Computed values

formula; space group; case; method; result
La6BO6N3; Cmcm, no. 63; -; HSE; "calculated minimum vertical gap between the valence and conduction bands 2.02 eV; calculated energy gap including spin-orbit interaction 2.02 eV"
VCrCo2; P4/mmm, no. 123; -; r²SCAN; "log-log slope of magnetic moment versus volume 1.37; bulk modulus (K) 200 GPa"
Gd3NbO4S3; Pna21, no. 33; -; r²SCAN; energy separation to the next valence band of the same spin 0.00 eV
LiAg3Ru2O6; C2/m; -; r²SCAN; ⟨μ_spin(Ru)⟩ including induced moments 1.99 μB
Mg2Pd4AuBi; R-3m, no. 166; -; r²SCAN; "dNN(Mg–Pd) 2.68 Å; dNN(Pd–Au) 2.78 Å; dNN(Pd–Bi) 2.82 Å"
MgSb2Te4; C2/m; -; r2SCAN+rVV10; "absolute value of eQV_zz/h at the antimony nucleus 40.2 MHz; max. NQR freq. (Sb) 11.4 MHz"
Ca3Pt2P3; Cmcm, no. 63; -; r²SCAN; "reflectance at a wavelength of 450 nm 37 %; reflectance at a wavelength of 550 nm 37 %; reflectance at a wavelength of 633 nm 34 %; reflectance at a wavelength of 650 nm 35 %"
MoIr2; Pnma; 193Ir Mössbauer spectrum; r²SCAN; average isomer shift relative to Ir metal 0.66 mm/s
cesium hexafluoroantimonate (CsSbF6); R-3, no. 148; -; r2SCAN shifted to the HSE06 gap; "threshold energy for direct absorption of 1 per micrometer 8.20 eV; calculated absorption onset energy minus bandgap 0.35 eV; threshold energy for direct absorption of 10 per micrometer 8.52 eV; α at 589 nm (direct transitions only) 0.00 per μm; theoretical maximum power conversion efficiency of a 0.5 μm thick solar cell from direct absorption 0.0 %"
Ti2CuGa2; P4/mbm; -; r²SCAN; "electric field gradient (EFG) Vzz at titanium nuclei -3.61 ×10²¹ V/m²; ηQ(Ti) 0.27; absolute value of eQV_zz/h at the titanium nucleus 21.5 MHz; max. NQR freq. (Ti) 4.58 MHz; electric field gradient (EFG) Vzz at copper nuclei -1.91 ×10²¹ V/m²; ηQ(Cu) 0.00"
pyridine iodine monochloride (C5H5NICl); P-1, no. 2; -; r2SCAN+rVV10; "bulk/shear modulus ratio 2.97; longitudinal sound velocity vL 2.65 km/s; transverse sound velocity 1.28 km/s; average speed of sound 1.43 km/s; Debye temperature TD 178 K; κL,min 0.50 W/(m·K)"
SrMoF6; P-1, no. 2; -; r2SCAN+U shifted to the HSE06 gap; "principal refractive index at 589 nm (axis inclined 44° to c) 1.61; 589 nm refractive index along an indicatrix axis inclined at 39° to b 1.66; index of refraction at 47° to the a-axis for a wavelength of 589 nm 1.70"
Ba2CoNi4Ge4; C2/m; -; r²SCAN; "occupation n_4s per Ge atom 1.6; DOS-weighted average of E − EF over occupied Ge 4s states -8.91 eV; occupation n_4p per Ge atom 3.4; DOS-weighted average of E − EF over occupied Ge 4p states -3.07 eV"
Zr4Ga3Al; Pmm2, no. 25; -; r²SCAN; "occupation n_4d per Zr atom 3.0; DOS-weighted average of E − EF over occupied Zr 4d states -1.44 eV; occupation n_4s per Ga atom 1.1; DOS-weighted average of E − EF over occupied Ga 4s states -6.57 eV; occupation n_4p per Ga atom 2.4; DOS-weighted average of E − EF over occupied Ga 4p states -2.28 eV"
Ba3Pd2Ag4; C2/m; -; r²SCAN; "bare intraband plasma frequency ħω_p 3.80 eV; lowest principal unscreened plasma frequency 2.82 eV; lowest bulk plasmon energy 7.74 eV; −Re(ε)/Im(ε) at a wavelength of 633 nm 0.05; opaque-surface solar absorptance α_sol 51 %; T_vis of a 10 nm film 40 %"
Rb2KThF8; I-4m2, no. 119; -; r²SCAN; enthalpy of formation -3.35 eV per atom
CsNpSeS; P-3m1; -; r2SCAN+rVV10; "mean Bader atomic volume of cesium 37.2 Å³; mean Bader atomic volume of neptunium 22.2 Å³; mean Bader atomic volume of selenium 36.3 Å³; mean Bader atomic volume of sulfur 32.6 Å³"
Ba2Cu3P4; Ibam, no. 72; -; r²SCAN; "occupation n_5p per Ba atom 6.0; DOS-weighted average of E − EF over occupied Ba 5p states -13.33 eV; occupation n_3d per Cu atom 9.7; DOS-weighted average of E − EF over occupied Cu 3d states -3.20 eV; occupation n_3p per P atom 4.2; DOS-weighted average of E − EF over occupied P 3p states -3.52 eV"
Co2Ni; P-3m1; -; r²SCAN; volume 10.6 Å3/atom
MnSbSe4; P2/m, no. 10; -; r2SCAN+rVV10; bulk modulus K 36 GPa
La6Mg23P; Fm-3m, no. 225; -; r²SCAN; "dNN(La–P) 2.96 Å; shortest Mg–Mg bond length 2.99 Å"
epsilon-zinc(II) hydroxide; -; -; HSE; calculated Eg 4.91 eV
Ho6OsO12; R-3, no. 148; -; r²SCAN; ⟨μ_spin(Os)⟩ including induced moments 2 μB
MgPtAs; F-43m, no. 216; -; r²SCAN; "reflectance at a wavelength of 450 nm 35 %; reflectance at a wavelength of 550 nm 31 %; reflectance at a wavelength of 633 nm 44 %; reflectance at a wavelength of 650 nm 46 %"
pyrite-type manganese ditelluride; Pa-3, no. 205; -; r2SCAN+rVV10; "mean net atomic charge of Mn from Bader analysis 0.98 e; mean net atomic charge of Te from Bader analysis -0.49 e"
La2MgCu2; P4/mbm, no. 127; -; r²SCAN; "bare intraband plasma frequency ħω_p 3.31 eV; lowest bulk plasmon energy 11.36 eV; −Re(ε)/Im(ε) at a wavelength of 633 nm 0.69; opaque-surface solar absorptance α_sol 37 %; T_vis of a 10 nm film 38 %; hyperbolic bandwidth 0.00 eV"
Ba2BN2Cl; R-3m, no. 166; -; r²SCAN; me* 0.46 m0
BaCu3S3; Pm-3n; -; r²SCAN; "absorptive part of the interband relative permittivity at 3 eV 4.4; absorptive part of the interband relative permittivity at 5 eV 5.6"
Ta2Rh2InSb; I-42d, no. 122; -; r²SCAN; "occupation n_5d per Ta atom 3.8; VBM-referenced center of mass of the occupied Ta 5d partial DOS -2.16 eV; occupation n_4d per Rh atom 8.3; VBM-referenced center of mass of the occupied Rh 4d partial DOS -3.18 eV; occupation n_5s per In atom 1.1; VBM-referenced center of mass of the occupied In 5s partial DOS -5.98 eV"
Ra2CaReO6; Fm-3m, no. 225; -; HSE; largest magnitude of the magnetisation integrated over one Re-centred atomic sphere 0.45 μB
SrZr4Se8; R-3m; -; r2SCAN+rVV10; "electric field gradient (EFG) Vzz at strontium nuclei -2.68 ×10²¹ V/m²; ηQ(Sr) 0.00; absolute value of eQV_zz/h at the strontium nucleus 19.8 MHz; max. NQR freq. (Sr) 3.30 MHz"
Cd3In2Se6; R3; -; r2SCAN+rVV10; "mean net atomic charge of Cd from Bader analysis 0.78 e; mean net atomic charge of In from Bader analysis 1.15 e; mean net atomic charge of Se from Bader analysis -0.77 e"